First-principles data

Task: estimate the HSE06 result for a Si vacancy near the interface of HfO2/SiO2 on Si0.75Ge0.25(001) strained to Si (7.3 Å into the Si0.75Ge0.25 from interface 1, the upper (001) face of Si0.75Ge0.25 against SiO2, at a site bonded to 2 Ge + 2 Si) (remark: one site in one model; shallow levels aren't counted; a charge may be bound only by the small cell).
Answer: stable charge state at the VBM of Si<sub>0.75</sub>Ge<sub>0.25</sub> 0.00 e and stable charge state for the Fermi level at the Si<sub>0.75</sub>Ge<sub>0.25</sub> conduction band minimum -4 e

Q: What does HISS give for a Si vacancy near the interface of pseudomorphic Si<sub>0.75</sub>Ge<sub>0.25</sub> on Si(001) (d = 0.7 Å into Si from interface 1, 4 bonded Si neighbours) (remark: one site in one model; shallow levels aren't counted; a nearby site is lower; a lower state of another sort isn't counted)?
A: The stable charge state at the VBM of Si<sub>0.75</sub>Ge<sub>0.25</sub> is 1 e and the stable charge state for the Fermi level at the Si<sub>0.75</sub>Ge<sub>0.25</sub> conduction band minimum is -2 e.

Task: estimate the r2SCAN result for a Si DB (SiO2≡Si•) near the SiO<sub>2</sub>/strained Si<sub>0.75</sub>Ge<sub>0.25</sub>(110) interface (Si<sub>0.75</sub>Ge<sub>0.25</sub> lattice-matched to Si) (1.4 Å into the a-SiO<sub>2</sub> from interface 1) (remark: one site in one model; shallow levels aren't counted).
Answer: stable charge state at the VBM of Si<sub>0.75</sub>Ge<sub>0.25</sub> 1 e and stable charge state for the Fermi level at the Si<sub>0.75</sub>Ge<sub>0.25</sub> conduction band minimum 0.00 e